[LAK with a full core hole on r2SCAN geometries] amorphous InGaZnO4 of low density (5.53 g/cm³), O atom (neighbours Ga at 1.90 Å (which has 4 O), Ga at 1.95 Å (4 O), Zn at 2.09 Å (4 O), In at 2.31 Å (4 O); 2.86 Å from the defect) at an O vacancy (charge +2; the missing O was bonded to 1 In and 2 Ga; nearest metals In at 2.1 Å, Ga at 2.6 Å, Ga at 2.6 Å, In at 3.3 Å and Zn at 3.4 Å), 1 eV broadening, energy scale calibrated to ZnO's measured peak (remark: not checked against measurements; a learned potential made the glass): O K-edge σ_abs at peak 1 of 2 = 1.51 Mb, oxygen K-edge photoabsorption cross section at peak 2 of 2 = 0.56 Mb